{"formula": "BGGS", "sg": "No. 143", "case": "neutral V_S, S-rich conditions", "xc": "DFT-r2SCAN", "energy of formation [eV]": 1.55}
{"formula": "CuMg₂GaS₄(102) slab", "sg": "No. 121", "xc": "DFT-r2SCAN", "γ_surf [J m-2]": 0.64}
{"formula": "alpha-mercury(011̄2) slab", "xc": "r²SCAN+rVV10", "γ_surf [J m-2]": 0.50}
{"formula": "Sc₃MnC₄", "sg": "No. 71", "xc": "DFT-r2SCAN", "mass per unit volume [g/cm3]": 4.33, "E_compound − E_competing phases [meV atom⁻¹]": -32, "atomization energy per atom [eV/atom]": 6.27, "D(E_F) [per eV per atom]": 0.24}
{"formula": "Bi₃SbTe₆", "sg": "No. 160", "xc": "r²SCAN+rVV10", "magnetization M [μB per atom]": 0.00}
{"formula": "η-TiNi₃", "xc": "DFT-r2SCAN", "shear elastic modulus [GPa]": 108, "E-modulus [GPa]": 277}
{"formula": "Ti₄CrC₅", "sg": "No. 166", "xc": "revTPSS", "mass per unit volume [g/cm3]": 5.19, "D(E_F) [per eV per atom]": 0.19}
{"formula": "Ca23PdHf4O32", "sg": "Cmmm", "xc": "DFT-r2SCAN", "volume [Å^3/atom]": 14.3}
{"formula": "ScCo2", "sg": "Fd-3m", "xc": "DFT-r2SCAN", "magnetization M [μB per atom]": 0.70}
{"formula": "HgIn₄Te₂Se(111) slab", "sg": "No. 10", "xc": "r²SCAN+rVV10", "WF [eV]": 4.30}
{"formula": "WIr₂Zn", "sg": "No. 47", "xc": "DFT-r2SCAN", "volume [Å^3/atom]": 14.4}
{"formula": "AgAl₃As₂Te₂", "sg": "No. 115", "xc": "DFT-r2SCAN", "shear elastic modulus [GPa]": 26, "E-modulus [GPa]": 67}
{"formula": "Cu8Ge3", "sg": "P21/m", "xc": "r²SCAN+rVV10", "bulk modulus B_0 [GPa]": 145}
{"formula": "CuAlP₂S₆", "sg": "No. 146", "xc": "DFT-HSE06", "calculated smallest direct band-gap energy E_g,dir [eV]": 3.36}
{"formula": "Mg₂Ga₂SeS₄", "sg": "No. 156", "xc": "DFT-HSE06", "calculated smallest direct band-gap energy E_g,dir [eV]": 2.29}
{"formula": "silica", "sg": "No. 122", "case": "Hᵢ", "xc": "DFT-r2SCAN", "remark": "in a cell of 18 atoms", "binding energy of an extra hydrogen atom to the host lattice [eV]": -2.34, "V(host + one H atom) − V(host) [Å³]": 7.0}
{"formula": "LiNb2O5", "sg": "Cmcm", "case": "(023) surface", "xc": "DFT-r2SCAN", "WF [eV]": 3.24}
{"formula": "Fe₁₃Ti₇O₃₀", "sg": "No. 1", "xc": "r²SCAN+U", "shear elastic modulus [GPa]": 74, "E-modulus [GPa]": 197}
{"formula": "ScHf₄N", "sg": "No. 15", "xc": "DFT-r2SCAN", "mass per unit volume [g/cm3]": 11.03, "E_compound − E_competing phases [meV atom⁻¹]": 56, "atomization energy per atom [eV/atom]": 6.43, "D(E_F) [per eV per atom]": 0.74}
{"formula": "2H-silicon carbide", "case": "start: r²SCAN, carriers: holes", "xc": "G0W0@r²SCAN", "G₀W₀ quasiparticle hole mass in the direction of smallest mass [mₑ]": 1.10, "maximum directional hole effective mass (G₀W₀) [mₑ]": 1.34, "assured G0W0 hole DOS effective mass [mₑ]": 1.66, "G0W0 Fermi surface complexity factor for holes": 1.7, "assured p-type complexity factor calculated with G0W0": 1.7}
{"formula": "Ta₄GaSi(112) slab", "sg": "No. 124", "xc": "DFT-r2SCAN", "WF [eV]": 4.10}
{"formula": "Hg₃SiO₂F₆(011̄2) slab", "sg": "No. 164", "xc": "HSE06, as a correction to r²SCAN+rVV10", "remark": "about 0.5 eV less on a face of like energy; a learned potential puts a cut that couldn't be used 0.11 J/m² lower", "IP (HSE06, most stable facet) [eV]": 9.61, "HSE06 electron affinity [eV]": 5.89}
{"formula": "ScCu₄Sn", "sg": "No. 216", "xc": "DFT-PBEsol", "magnetization M [μB per atom]": 0.00}
{"formula": "NdTa₂N₄", "sg": "No. 63", "xc": "DFT-r2SCAN", "bulk modulus B_0 [GPa]": 261}